DFT results

Compound, Space group, System, Theory, Remark, a_iso(¹⁷O) [MHz], "Axial component of the ¹⁷O hyperfine tensor, (A∥ − A_iso)/2 [MHz]"
monoclinic HfO2, P21/c, "Nb on Hf's site next to S on O's site, charge -1, spin 1, on the O site with 3 Hf at a mean 2.08 Å, about C1 symmetry, nucleus: O with 2 Hf at 2.02 to 2.05 Å and 1 Nb at 2.16 Å, 2.16 Å from the atom with the most spin", r2SCAN on HSE06 geometries, in a test radical the isotropic part was over 25% off the all-electron value, -1.12, -1.40